Task: estimate the r²SCAN+U result for monoclinic Ba2CoO7Si2.
Answer: Vzz at the Ba nucleus -6.30 ×10²¹ V/m², barium electric field gradient (EFG) asymmetry parameter 0.63, magnitude of CQ(Ba) 36.0 MHz, highest nuclear quadrupole resonance frequency of barium 19.1 MHz, Vzz at the Co nucleus -4.44 ×10²¹ V/m² and cobalt electric field gradient (EFG) asymmetry parameter 0.62

Q: What does DFT (r2SCAN) give for TaP3 (tantalum phosphide) in No. 44?
A: The Vzz at the Ta nucleus is 9.52 ×10²¹ V/m², the tantalum electric field gradient (EFG) asymmetry parameter is 0.18, the magnitude of CQ(Ta) is 730 MHz and the highest nuclear quadrupole resonance frequency of tantalum is 156 MHz.

Task: estimate the DFT (r2SCAN) result for Ni3PtO (nickel platinum oxide) in No. 221.
Answer: Vzz at the Ni nucleus 8.18 ×10²¹ V/m², nickel electric field gradient (EFG) asymmetry parameter 0.00, magnitude of CQ(Ni) 32.0 MHz, highest nuclear quadrupole resonance frequency of nickel 16.0 MHz, Vzz at the O nucleus 0.10 ×10²¹ V/m² and oxygen electric field gradient (EFG) asymmetry parameter 0.00

Task: estimate the DFT (r2SCAN) result for MgAg intermetallic in No. 62.
Answer: Vzz at the Mg nucleus 0.34 ×10²¹ V/m², magnesium electric field gradient (EFG) asymmetry parameter 0.01, magnitude of CQ(Mg) 1.65 MHz, highest nuclear quadrupole resonance frequency of magnesium 0.495 MHz, Vzz at the Ag nucleus -2.58 ×10²¹ V/m² and silver electric field gradient (EFG) asymmetry parameter 0.73